Calculated properties

## Zr5Te4 (space group I4/m, No. 87), Ta_Zr defect (12-fold site), doped with 10% tantalum
MS2 results
density of states within about 0.4 eV of the Fermi level: 0.557 states/eV per atom

## In3S (space group R-3m, No. 166)
r2SCAN meta-GGA results
density of states within about 0.4 eV of the Fermi level: 0.340 states/eV per atom

## ordered Hf0.2Ti0.8C (space group R-3m, No. 166)
HSE06 hybrid DFT results
density of states within about 0.4 eV of the Fermi level: 0.102 states/eV per atom

## Hf5Cu3 (space group P4/mmm, No. 123), neutral Vac_Cu defect (13-fold site), calculated in a cell of 32 atoms
r2SCAN meta-GGA results
density of states within about 0.4 eV of the Fermi level: 0.749 states/eV per atom

## Ni4Ag3In3 (space group P-3m1), neutral C interstitial, 30-atom cell
r2SCAN+rVV10 results
density of states within about 0.4 eV of the Fermi level: 0.511 states/eV per atom

## VIrRh2 (space group P4/mmm, No. 123), neutral Va_V defect, calculated in a cell of 32 atoms
MVS results
density of states within about 0.4 eV of the Fermi level: 0.770 states/eV per atom

## NaBa2Ta3O9 (space group P-3m1, No. 164), S_O defect (4-fold site), substitution level 1/18
GGA-PBEsol results
density of states within about 0.4 eV of the Fermi level: 0.205 states/eV per atom

## Zr4Sn (space group Imma), Y substituting for Zr (11-fold site), 12.5% Y
r2SCAN meta-GGA results
density of states within about 0.4 eV of the Fermi level: 1.053 states/eV per atom

## Nb4NiInC2 (space group P-6m2, No. 187), neutral O_i defect, calculated in a cell of 32 atoms
GGA-PBEsol results
density of states within about 0.4 eV of the Fermi level: 0.516 states/eV per atom

## Y4InSe3 (space group I4/mmm, No. 139)
DFT-LDA results
density of states within about 0.4 eV of the Fermi level: 0.300 states/eV per atom

## MgSc2TaN4 (space group P2/m, No. 10), W_Ta defect, substitution level 1/4
vdW-DF2 results
density of states within about 0.4 eV of the Fermi level: 0.192 states/eV per atom

## TaNb3C2N2 (space group P-6m2), neutral Ta vacancy, 32-atom cell
r2SCAN+SOC results
density of states within about 0.4 eV of the Fermi level: 0.322 states/eV per atom

## Fe6PdNi5 (space group Cmmm, No. 65), neutral O_i defect, calculated in a cell of 36 atoms
r2SCAN+rVV10 results
density of states within about 0.4 eV of the Fermi level: 0.605 states/eV per atom
spin polarisation near the Fermi level: -53.51 %
largest spin moment on one atom: 3.014 μB

## AgGa2Se4 (space group P-42m), Mn substituting for Ag, 1 in 4
GGA-PBEsol results
density of states within about 0.4 eV of the Fermi level: 0.370 states/eV per atom
spin polarisation near the Fermi level: 19.73 %
net spin moment of the cell: 3.692 μB
largest spin moment on one atom: 3.791 μB

## Nb5Si4 (space group P6_3/mcm, No. 193), Pb_Si defect (8-fold site), substitution level 1/16
r2SCAN meta-GGA results
density of states within about 0.4 eV of the Fermi level: 0.548 states/eV per atom

## Pt2Si (space group P31m, No. 157), Rh_Pt defect (11-fold site), substitution level 1/18
r2SCAN meta-GGA results
density of states within about 0.4 eV of the Fermi level: 0.233 states/eV per atom